DFT results

lutetium digermanate (C2/m, monoclinic) by HSE06 → calculated least direct gap 5.75 eV, calculated band gap with spin-orbit coupling 5.74 eV
V₂Al₂O₇ (C2/c, monoclinic) by r²SCAN+U (remark: the magnetic order is undecided) → largest atomic moment 0.77 μB, magnetisation 0.19 T, lead of parallel spins over the best other order 0.0 meV per magnetic atom
Na2TiF5 (P21/c) by r2SCAN → density 3.02 g/cm³, energy above competing phases 6 meV/atom, cohesive energy 4.75 eV/atom
Hf3C2O (C2/m), (001) surface by r²SCAN+rVV10 → surface energy 2.33 J/m²
Mn₈NbHf₃ (P3m1, trigonal) by r2SCAN → density 9.47 g/cm³, energy above competing phases -1 meV/atom, cohesive energy 4.44 eV/atom, states at Fermi level 0.52 per eV per atom
β-PbO (Pbcm) by G₀W₀@r²SCAN (with r²SCAN's spin-orbit coupling added) → calculated least direct gap by G0W0 with spin-orbit coupling 3.38 eV, calculated excess of the least direct gap over the band gap by G0W0 with spin-orbit coupling 0.31 eV
Rh₃LuB (Pm3̄m, cubic), (2 2 1) face by r2SCAN → work function 4.29 eV
cubic calcium difluoride by RPA on RPBE's orbitals, for r²SCAN's lowest face → surface energy by the RPA 0.48 J/m²